First-principles data

Within r²SCAN, the (10-10) surface plane of Sc3Pd2Cu in #164 (11.9 Å slab) is found to have a specific surface energy of 1.46 J/m2.